Calculated properties

* ruthenium aluminide (RuAl) (Pm-3m), N bound to the Al vacancy: r²SCAN (remark: not checked against measurements; the lone vacancy reconstructs, with one Ru atom moved from its own site to a site of Al) common logarithm of the vacancy content per matrix atom that puts half of the N in N–vacancy complexes at 100 °C -7.5, common logarithm of the vacancy content per matrix atom that puts half of the N in N–vacancy complexes at 400 °C -4.3, common logarithm of the vacancy content per matrix atom that puts half of the N in N–vacancy complexes at 800 °C -2.8
* OsAl (Pm-3m), N trapped at a vacancy of Os: PBEsol on rescaled r2SCAN geometries (remark: not checked against measurements) common logarithm of the vacancy content per matrix atom that puts half of the N in N–vacancy complexes at 100 °C -9.1, common logarithm of the vacancy content per matrix atom that puts half of the N in N–vacancy complexes at 400 °C -5.4, common logarithm of the vacancy content per matrix atom that puts half of the N in N–vacancy complexes at 800 °C -3.7